First-principles data

PET-OMAD-S (machine-learned potential) predicts that orthorhombic SrGa₂Se₂Te₂ (Cccm, No. 66) has a Hill-averaged shear modulus GH of 17.24 GPa, an isotropic Young's modulus in the Voigt–Reuss–Hill (VRH) scheme of 42.98 GPa, a Voigt-Reuss-Hill Poisson ratio ν_VRH of 0.247, a longitudinal acoustic velocity (polycrystalline average) of 3.141 km/s, a S-wave velocity of the polycrystalline material of 1.821 km/s and a Debye temperature derived from elastic moduli of 195.3 K. LMBJ gives tetragonal ScYN₂ (P4/nmm, No. 129) a calculated band gap of 0.98 eV. SCAN predicts that δ-Pd₂Al₃ has an average volume per atom of 15.6 Å³ per atom. vdW-DF2 gives tetragonal TaVGe (P4/nmm, No. 129) a calculated band gap of 0.00 eV. SevenNet-0 (machine-learned potential) gives hexagonal Zr₂NbC (P6̄m2, No. 187) (remark: without LO-TO splitting) an ω_max(Γ) of 551 cm⁻¹. AM05 gives orthorhombic Mn₅Si (Cmmm, No. 65) a magnetic moment per atom of 0.53 μB/atom. PBEsol predicts that orthorhombic MgCd₂Zn₃Se₆ (Pmm2, No. 25) has a bulk modulus of 57 GPa. BEEF-vdW gives chalcopyrite magnesium silicon phosphide (at 1.5 gigapascals) a calculated minimum direct band gap of 1.525 eV. Measurements on MgSiP2 (chalcopyrite, I-42d) at ambient pressure find a band gap of 2.03 eV. HSE06 gives orthorhombic Fr₂CuAgTiS₄ (C222, No. 21) an average volume per atom of 28.0 Å³ per atom. SevenNet-0 (machine-learned potential) predicts that monoclinic BaTiAs₂O₈ (C2/m, No. 12) has an average volume per atom of 15.6 Å³ per atom. PBEsol gives ScRhNiLi (F-43m) a bulk modulus of 115 GPa. DD-RSH-CAM predicts that monoclinic InGaAl₂N₄ (C2/m, No. 12) (at 2.5 gigapascals) has a calculated minimum direct band gap of 3.979 eV. N12 predicts that monoclinic Nb₈Ni₃Ru (C2/m, No. 12) has an average volume per atom of 15.5 Å³ per atom. HSE06 gives tetragonal Nb₂Ge₃ (I4/mmm, No. 139) a lowest q = 0 optical phonon frequency ν_opt (minus sign if imaginary) of 103.8 cm⁻¹. GFN1-xTB (tight binding) gives tetragonal Si₃GeSn₂ (I4̄m2, No. 119) a bulk modulus of 71 GPa. PBEsol+D3(BJ) predicts that tetragonal ordered In₀.₆Al₀.₄As (I4̄m2, No. 119) has an average volume per atom of 25.2 Å³ per atom.